Simulation summary

## Ba3Al2In4 (C2/m), on the lattice of Sr3Al2In4
AM05 results
density of states within about 0.2 eV of the Fermi energy: 0.478 states/eV per atom

## Mn<sub>2</sub>OsSi (F-43m), same cell size and shape as Mn<sub>2</sub>FeSi
PBEsol results
density of states within about 0.2 eV of the Fermi energy: 0.309 states/eV per atom
average Fermi velocity: 2.702 10⁵ m/s
degree of spin polarisation around E<sub>F</sub>: 24.59 %
maximum local spin moment: 2.040 μ_B

## Ti5Ta (Amm2)
MS-PBEl results
density of states within about 0.2 eV of the Fermi energy: 1.314 states/eV per atom

## LaPd (Cmcm)
vdW-DF3-opt2 results
density of states within about 0.2 eV of the Fermi energy: 0.756 states/eV per atom
average Fermi velocity: 4.806 10⁵ m/s

## LaMgGa (P63/mmc)
OFR2 results
density of states within about 0.2 eV of the Fermi energy: 0.651 states/eV per atom

## NbWIrCu (Pmm2)
HSE06 results
density of states within about 0.2 eV of the Fermi energy: 0.471 states/eV per atom
average Fermi velocity: 5.395 10⁵ m/s

## Ti<sub>2</sub>Se<sub>3</sub> (R-3m), +2% uniaxial deformation along [11-20]
r2SCAN+rVV10+SOC results
density of states within about 0.2 eV of the Fermi energy: 0.740 states/eV per atom

## MoRu6Co3 (P3m1), +2% biaxial strain in the (10-10) plane
HSE06 results
density of states within about 0.2 eV of the Fermi energy: 0.547 states/eV per atom
degree of spin polarisation around E<sub>F</sub>: 3.67 %
maximum local spin moment: 2.301 μ_B

## Ti<sub>2</sub>Pt<sub>3</sub>Ni<sub>3</sub> (Pmmm), +1% [010] uniaxial strain, lateral dimensions fixed
PBEsol results
remark: doubtful: the average over energy may be far from the value at the Fermi level itself, and can even change the other way
density of states within about 0.2 eV of the Fermi energy: 0.340 states/eV per atom

## Hf<sub>4</sub>Zr<sub>2</sub>GaBi<sub>2</sub> (Amm2)
HISS results
density of states within about 0.2 eV of the Fermi energy: 0.197 states/eV per atom

## IrCuO<sub>4</sub> (Cmmm)
r2SCAN results
density of states within about 0.2 eV of the Fermi energy: 0.434 states/eV per atom
degree of spin polarisation around E<sub>F</sub>: 21.44 %
maximum local spin moment: 0.665 μ_B

## RhCuSn3 (I4mm)
BEEF-vdW results
density of states within about 0.2 eV of the Fermi energy: 0.612 states/eV per atom

## Pt<sub>5</sub>Zn<sub>3</sub> (Cmmm), -1% uniaxial deformation along [001]
WC results
density of states within about 0.2 eV of the Fermi energy: 0.551 states/eV per atom

## ZrTi2PtSi4 (Pm)
AM05 results
density of states within about 0.2 eV of the Fermi energy: 0.502 states/eV per atom

## Ta<sub>3</sub>W<sub>3</sub>Ti<sub>2</sub> (Immm), 16 GPa
HSE12 results
density of states within about 0.2 eV of the Fermi energy: 0.570 states/eV per atom

## NbFe<sub>2</sub> (Fd-3m)
WC results
density of states within about 0.2 eV of the Fermi energy: 1.336 states/eV per atom
degree of spin polarisation around E<sub>F</sub>: -0.61 %
maximum local spin moment: 0.963 μ_B